Calculated properties

Formula & Space group & System & Functional & Result \\
\hline
L12 AgCu3 & Pm-3m & (111) surface, 8.6 Å film & r²SCAN & density of states within about 0.2 eV of the Fermi level 0.250 states/eV per atom \\
Ti$_{5}$Al$_{2}$N$_{3}$ & R$\bar{3}$m & neutral Al antisite on the N site (site 1 of 2), relative to the pure elements, supercell of 40 atoms & PET-OMat-S (machine-learned potential) & formation energy 8.11 eV \\